Calculated properties

DFT (PBEsol) gives Pt2NiCuAl6 (Cm) a volume of 15.0 Å3/atom. r²SCAN+D3(BJ) predicts that TaTe₆Zr₂ (No. 12) has a volume of 30.2 Å3/atom. PET-OMat-S (machine-learned potential) gives Au₄SbSn₃ (No. 25) a volume of 22.9 Å3/atom. DFT (r2SCAN) predicts that Ag₂Au₈Sc (No. 12) has a volume of 17.6 Å3/atom.